DFT results

PET-MAD-S 1.6+D3(BJ) (machine-learned potential) gives an isolated sheet of ZrSSe (bilayer, one layer rotated by 180°, S directly above Zr) a bilayer E_bind per unit area of 0.327 J/m2.
PET-OMAD-S+D3(BJ) (machine-learned potential) predicts that an isolated sheet of Bi2SeTe2 (parallel-stacked bilayer, Te on top of Se) has a bilayer E_bind per unit area of 0.675 J/m2.
DFT (LDA) gives a sheet of ZrS2 (two layers, turned 180°, S over S) a bilayer E_bind per unit area of 0.111 J/m2.
PBE+D3(BJ) predicts that an isolated sheet of WSeTe (parallel-stacked bilayer, Se on top of W) has a bilayer E_bind per unit area of 0.587 J/m2.
rev-vdW-DF2 predicts that an isolated sheet of ordered In0.5Ga0.5S (bilayer, one layer rotated by 180°, S directly above In) has a bilayer E_bind per unit area of 0.253 J/m2.
CHGNet 0.3.0+D3(BJ) (machine-learned potential) predicts that a sheet of InGaSSe (two layers, turned 180°, Se over Ga) has a bilayer E_bind per unit area of 0.400 J/m2.
revPBE+D3 gives an isolated sheet of tin(IV) sulfide (SnS2) (parallel-stacked bilayer, S on top of Sn) a bilayer E_bind per unit area of 0.317 J/m2.
PBE+D3(BJ) gives an isolated sheet of yttrium monochloride (YCl) (parallel-stacked bilayer, Cl on top of Y) a bilayer E_bind per unit area of 0.232 J/m2.